Formula; Space group; Case; Theory; Remark; Result
Pb4ZnS2Te3; R3m; -; r²SCAN+rVV10; -; average volume per atom 36 Å^3/atom
Zr3AlC2; P63/mmc; using the Ti3AlC2 cell parameters; GGA-PBEsol; -; electron-phonon resistivity at 300 K 49 μΩ-cm
ordered GaAs0.5Sb0.5; P3m1; -; WC; -; average volume per atom 26 Å^3/atom
TiW2TaSi4; Pmm2; -; HSE; -; calculated band gap 0.0 eV
Rh2CuSn; Fm-3m; on the lattice of Rh2CuGe; r²SCAN; -; "mean nearest-neighbour distance 2.569 Å; average distance from the Sn site to its 8 nearest neighbors 2.569 Å"
HfNbMo2C4; Cmmm; -; GGA-PBEsol; -; elastic Debye temperature θ_D 676.3 K
La2PbTiO6; R-3; -; DFT-LDA; doubtful: it includes the strain energy of another functional's geometry; E_form -3.1 eV atom⁻¹
Hf2PtS3Se3; P3m1; -; HISS; -; calculated band gap 1.3 eV